According to RPA@r²SCAN, GaB3N4 (space group Cm, monoclinic) has an energy of mixing from GaN and BN in the P63mc structure of 337.8 meV/atom.

At the PBEsol level, KBr2 (space group C2/m, monoclinic) (+3% biaxial strain in the (100) plane) (remark: without LO-TO splitting) shows a highest zone-center phonon of 210 cm-1.

At the vdW-DF3-opt1 level, CrAl2Ga2 (space group Fmmm, orthorhombic) shows a shear modulus (Hill average) of 70.46 GPa, a Young's modulus (Hill average) of 169.8 GPa, a highest zone-centre vibration of the computed cell of 428.9 cm⁻¹, a Poisson's ratio (Hill average) of 0.204, a longitudinal speed of sound in a polycrystal of 6.413 km/s and a transverse speed of sound in a polycrystal of 3.908 km/s.

According to PBEsol, NbNi6Si (space group P-6m2, hexagonal) (on the lattice of NbNi6Ga) has a density of states within about 0.2 eV of the Fermi level of 0.436 states/eV per atom.

At the r2SCAN level, Ca2CdO3 (space group Immm, orthorhombic) shows an electron effective mass of 0.36 m_e.

According to r2SCAN, LaAsO4 (space group I41/amd) (on the lattice of InAsO4) has a static dielectric constant of 10.1.

According to MACE-MPA-0 (machine-learned potential), Ti6Al2O (space group Fm-3m, cubic) has a shear modulus (Hill average) of 41.49 GPa, a Young's modulus (Hill average) of 113.9 GPa, an elastic constant C11 of 161.3 GPa, an elastic constant C12 of 141.7 GPa, an elastic constant C44 of 96.30 GPa and a Poisson's ratio (Hill average) of 0.372.

According to PET-OMAD-S (machine-learned potential), TiWC (space group Pmn21, orthorhombic) has a lowest optical phonon at the zone centre (negative if imaginary) of 110.5 cm⁻¹.